Simulation summary

Crystal, Space group, Method, Formation energy [eV per atom]
ordered Sn0.5Si0.5PbO4, "C2/m, #12", DFT-LDA, -1.75
Ca2SiTe4, "I-42m, #121", r2SCAN meta-GGA, -0.95
Ti4MoCo3, "P4/mmm, #123", HSE06 hybrid DFT, -0.09
BaAgAu2Ga, I-4m2, r2SCAN+D3(BJ)-ATM+SOC, -0.48